Computed values

B19 TiPt [Pmma, no. 51] was studied in r2SCAN (remark: has imaginary modes), where its most negative phonon frequency equals -45 cm⁻¹ and its highest phonon frequency ω_max equals 292 cm⁻¹.
Within r2SCAN, FrSr2Ta3O10 [P4/mmm, no. 123] (remark: has imaginary modes) is found to have a most negative phonon frequency of -166 cm⁻¹ and a highest phonon frequency ω_max of 969 cm⁻¹.
Within r2SCAN+rVV10, antifluorite potassium hexachloroplatinate (remark: has imaginary modes) is found to have a most negative phonon frequency of -15 cm⁻¹ and a highest phonon frequency ω_max of 353 cm⁻¹.
CsYbCl3 [Pm-3m, no. 221] was studied in r2SCAN+rVV10 (remark: has imaginary modes), where its most negative phonon frequency equals -13 cm⁻¹, its highest phonon frequency ω_max equals 287 cm⁻¹ and its highest zone-center longitudinal optical phonon frequency equals 274 cm⁻¹.